DFT results

Calculations on the aqueous cleavage of the Si-Si bond of SiH-Si under the dimer of a nine-atom cage cut from Si(100) and capped with H (a cluster model of silicon) by water (alt. to lowest path found, associative mechanism, pure H₂O, 3 additional explicit H₂O) with PBE0-D3(BJ)/SMD//B3LYP-D4 (remark: this method missed its lab check; the vibrations don't confirm a saddle) yield a Gibbs energy barrier at 25 °C (largest rise from the reactants or any minimum reached first) of 123.2 kJ/mol.

With PBE0-D3(BJ)/SMD//B3LYP-D4, we obtain for the aqueous cleavage of the W-O bond of WO2(OH)-OWO2OH (a cluster model of WO3) by water (helped by NH3) (3 further explicit waters, etchant at 1 mol/L, hydrolysis) (remark: this method missed its lab check; the metal has fewer neighbors than in many solids, so may react far more easily than its film; the metal may hold too few waters; ωB97M-V's barriers on metals are below measured ones; forms with a further bridge, which can be much lower, were left out) a Gibbs energy barrier at 25 °C (largest rise from the reactants or any minimum reached first) of 36.9 kJ/mol and a log10 of the Eyring rate per bond in s⁻¹ (25 °C, 1 mol/L of etchant) of 6.3.

With PBE0-D3(BJ)/SMD//B3LYP-D4, we obtain for the aqueous reaction in which water splits the Si-N bond of SiH₃-NHSiH₃ (a molecular model of polysilazane or H-rich nitride) (extra explicit H2O: 3, medium: pure water, mechanism: associative) (remark: this method missed its lab check; ωB97M-V's Si-N barriers are far below those from measured etch rates) a Gibbs energy barrier at 25 °C (largest rise from the reactants or any minimum reached first) of 90.0 kJ/mol and a log10 of the Eyring rate per bond in s⁻¹ (25 °C, in pure water) of -3.0.

With ωB97M-V/C-PCM//B3LYP-D4, we obtain for the reaction of the TiO₂ model cluster Ti(OH)₃-OTi(OH)₃ with two molecules of HF in water that breaks the Ti–O bond (3 additional explicit water molecules, 1 M pre-associated etchant, alternative to the lowest pathway found, incoming group binds to the metal first) (remark: this method missed its lab check; the metal has fewer neighbors than in many solids, so may react far more easily than its film; the metal may hold too few waters; ωB97M-V's barriers on metals are below measured ones; forms with a further bridge, which can be much lower, were left out) a Gibbs energy barrier at 25 °C (largest rise from the reactants or any minimum reached first) of 62.4 kJ/mol.

With r2SCAN-D4/SMD//B3LYP-D4, we obtain for cleavage of the Si–C bond in Si(CH₃)₂(OH)-CH₃, a molecular model of low-k organosilicate glass, by the HF₂⁻ ion in water (3 further explicit waters, etchant at 1 mol/L, an alternative to the lowest path found, dissociative path) (remark: this method missed its lab check; rough, as a constrained structure stands in for a saddle) a Gibbs energy barrier at 25 °C (largest rise from the reactants or any minimum reached first) of 158.4 kJ/mol.

With r2SCAN-D4/SMD//B3LYP-D4, we obtain for the oxidative reaction of CH3C(O)OOH with the Ge–Ge linkage of GeF₃–GeH₃ (a molecular model of germanium) in aqueous medium (alternative path (not the lowest found) via multi-step oxidation, 3 extra explicit waters, 1 M etchant) (remark: this method missed its lab check; ωB97M-V's barriers for Ge and SiGe are far above those from measured etch rates) a Gibbs energy barrier at 25 °C (largest rise from the reactants or any minimum reached first) of 37.9 kJ/mol.

With ωB97M-V/SMD//B3LYP-D4, we obtain for the aqueous cleavage of the Si-N bond of Si(SiH3)(NH2)2-NHSiH3 (a cluster model of silicon-rich nitride) by HF (with 3 extra explicit water molecules and 1 M etchant, via an associative route) (remark: this method missed its lab check; probably overstates the barrier, as another protonated group would leave first; ωB97M-V's Si-N barriers are far below those from measured etch rates) a Gibbs energy barrier at 25 °C (largest rise from the reactants or any minimum reached first) of 72.5 kJ/mol, a log10 of the Eyring rate per bond in s⁻¹ (25 °C, 1 mol/L of etchant) of 0.1 and a log10 of the second-order Eyring rate constant per bond in L mol⁻¹ s⁻¹ (25 °C, dilute limit) of 8.3.

With PBE0-D3(BJ)/SMD//B3LYP-D4, we obtain for the aqueous oxidation of the Si-H bond of SiH(SiH3)2-H (a cluster model of silicon) by H2O2 with HCl (+3 explicit H2O, [preassociated etchant] = 1 M, one-step oxidation) (remark: this method missed its lab check) a Gibbs energy barrier at 25 °C (largest rise from the reactants or any minimum reached first) of 118.5 kJ/mol and a log10 of the Eyring rate per bond in s⁻¹ (25 °C, 1 mol/L of preassociated etchant) of -8.0.